| compound | space group | system | functional | remark | result |
|---|---|---|---|---|---|
| sinoite (Si2N2O) | - | P-on-Si substitution, net spin 1 μB at charge -2 and 0 μB at charge -3, in a metastable form at charge -2 | HISS | it has rearranged away from the named sites; one charge is never the lowest (negative U); such barriers missed their lab check, and real ones can be far lower | height of the crossing point above the initial-state minimum in the configuration coordinate diagram, electron capture at q = -2 0.00 eV; Marcus barrier height for electron trapping at the defect with charge -2 0.00 eV |
| monoclinic HfO2 | P21/c | H-O pair (H(i)–O(i)), net spin 1 μB at charge -2 and 0 μB at charge -3, in a metastable form at charge -2 | HSE06 | one charge is never the lowest (negative U); the pair isn't bound at some charges; such barriers missed their lab check, and real ones can be far lower | height of the crossing point above the initial-state minimum in the configuration coordinate diagram, electron capture at q = -2 0.08 eV; Marcus barrier height for electron trapping at the defect with charge -2 0.17 eV |
| BN | F-43m | antisite B on the N sublattice, net spin 1 μB at charge +1 and 2 μB at charge 0 | HSE06 | the spin is unsure; such barriers missed their lab check, and real ones can be far lower | classical activation energy for hole capture at charge 0, from the CC diagram 0.22 eV; hole capture barrier from Marcus theory (initial charge state 0) 0.02 eV |
| tetragonal rutile SnO2 | - | C-on-O substitution, net spin 0 μB at charge +4 and 1 μB at charge +3, in a metastable form at charge +4 and +3 | HSE06 | it has rearranged away from the named sites; one charge is never the lowest (negative U); the same atoms are lower as another defect; such barriers missed their lab check, and real ones can be far lower | classical activation energy for hole capture at charge +3, from the CC diagram 0.06 eV |
| m-ZrO2 | - | As-on-Zr substitution, net spin 1 μB at charge -2 and 0 μB at charge -3 | HSE06 | one charge is never the lowest (negative U); the same atoms are lower as another defect; such barriers missed their lab check, and real ones can be far lower | height of the crossing point above the initial-state minimum in the configuration coordinate diagram, electron capture at q = -2 0.12 eV; Marcus barrier height for electron trapping at the defect with charge -2 0.10 eV |
| α-quartz SiO2 | - | C-H pair (C(Si)–H(i)), net spin 1 μB at charge 0 and 0 μB at charge -1, in a metastable form at charge -1 | HSE06 | it has rearranged away from the named sites; one charge is never the lowest (negative U); such barriers missed their lab check, and real ones can be far lower | height of the crossing point above the initial-state minimum in the configuration coordinate diagram, electron capture at q = 0 0.03 eV; Marcus barrier height for electron trapping at the defect with charge 0 0.02 eV; hole capture barrier from Marcus theory (initial charge state -1) 2.10 eV |
| HfZrO4 (hafnium zirconium oxide) | Pc | O interstitial, net spin 0 μB at charge 0 and 1 μB at charge -1 | HISS | a lower electronic state was found; one charge is never the lowest (negative U); the host also self-traps holes; such barriers missed their lab check, and real ones can be far lower | classical activation energy for hole capture at charge -1, from the CC diagram 0.00 eV |
| cubic Y2O3 | Ia-3 | Mn-on-Y substitution, on the Y site with 6 O neighbours at a mean 2.28 Å, net spin 3 μB at charge +1 and 4 μB at charge 0 | r²SCAN | from an extrapolated curve; such barriers missed their lab check, and real ones can be far lower | height of the crossing point above the initial-state minimum in the configuration coordinate diagram, electron capture at q = +1 0.47 eV |
| 4H-SiC | P63mc | Mg-Ti pair (Mg(Si)–Ti(Si)), on the quasi-cubic site of Si and the quasi-cubic site of Si, net spin 1 μB at charge -1 and 0 μB at charge -2 | HSE06 | such barriers missed their lab check, and real ones can be far lower | height of the crossing point above the initial-state minimum in the configuration coordinate diagram, electron capture at q = -1 1.48 eV; Marcus barrier height for electron trapping at the defect with charge -1 1.89 eV; hole capture barrier from Marcus theory (initial charge state -2) 0.37 eV |
| zinc-blende SiGe | F-43m | C on Si's site next to interstitial H, an ordered alloy, net spin 1 μB at charge 0 and 0 μB at charge -1, in a metastable form at charge -1 | HISS | the same atoms are lower as another defect; such barriers missed their lab check, and real ones can be far lower | height of the crossing point above the initial-state minimum in the configuration coordinate diagram, electron capture at q = 0 0.00 eV; Marcus barrier height for electron trapping at the defect with charge 0 0.00 eV; hole capture barrier from Marcus theory (initial charge state -1) 1.14 eV |
| cubic In2O3 | - | Mg-vacancy pair (Mg(In)–V(In)), on the In site with 6 O neighbours at a mean 2.18 Å and the In site with 6 O neighbours at a mean 2.19 Å, net spin 3 μB at charge +1 and 2 μB at charge 0 | DD-r2SCAN | the same atoms are lower as another defect; the carrier changes its orbital on the way; from an extrapolated curve; such barriers missed their lab check, and real ones can be far lower | height of the crossing point above the initial-state minimum in the configuration coordinate diagram, electron capture at q = +1 0.24 eV |
| hexagonal La2O3 | P-3m1 | Cu on La's site, net spin 1 μB at charge +1 and 0 μB at charge 0 | r²SCAN | it has rearranged away from the named sites; the same atoms are lower as another defect; the host also self-traps holes; from an extrapolated curve; such barriers missed their lab check, and real ones can be far lower | classical activation energy for hole capture at charge 0, from the CC diagram 0.09 eV; hole capture barrier from Marcus theory (initial charge state 0) 0.11 eV |
| beta-Si3N4 | - | Ge-P pair (Ge(Si)–P(Si)), net spin 1 μB at charge 0 and 0 μB at charge -1, in a metastable form at charge 0 | r²SCAN | one charge is never the lowest (negative U); it has rearranged away from the named sites; one vibration describes it poorly; such barriers missed their lab check, and real ones can be far lower | height of the crossing point above the initial-state minimum in the configuration coordinate diagram, electron capture at q = 0 0.08 eV; Marcus barrier height for electron trapping at the defect with charge 0 0.02 eV |
| θ-Al2O3 | C2/m | Si on Al's site, on the Al site with 4 O neighbours at a mean 1.77 Å, net spin 0 μB at charge +1 and 1 μB at charge 0 | r²SCAN | one charge is never the lowest (negative U); such barriers missed their lab check, and real ones can be far lower | classical activation energy for hole capture at charge 0, from the CC diagram 0.94 eV |
| GaN (gallium nitride) | - | Li-F pair (Li(Ga)–F(i)), net spin 1 μB at charge -2 and 0 μB at charge -3 | HSE06 | the pair isn't bound at some charges; from an extrapolated curve; such barriers missed their lab check, and real ones can be far lower | classical activation energy for hole capture at charge -3, from the CC diagram 0.79 eV |
| GaAs (gallium arsenide) | - | Zn-vacancy pair (Zn(Ga)–V(Ga)), net spin 2 μB at charge 0 and 1 μB at charge -1 | r²SCAN | the same atoms are lower as another defect; it has rearranged away from the named sites; the spin is unsure; one vibration describes it poorly; from an extrapolated curve; such barriers missed their lab check, and real ones can be far lower | classical activation energy for hole capture at charge -1, from the CC diagram 0.07 eV |